Simulation summary

Crystal & Space group & Case & Theory & Result \\
\hline
rhombohedral InLi2RbCl6 & #148 & - & DFT (r2SCAN) & a-axis length 6.426 Å; c 23.50 Å; ρ 2.530 g/cm3; average nearest-neighbour interatomic distance 2.607 Å; average bond length from Cl to its 3 closest atoms 2.565 Å \\
intermetallic TaNb$_2$Mo$_5$ & I4/mmm & biaxially strained by -1.5% in the (001) plane, cell otherwise fixed & DFT (PBEsol) & lowest Γ-point phonon frequency excluding acoustic modes (imaginary reported as negative) 139.0 cm⁻¹ \\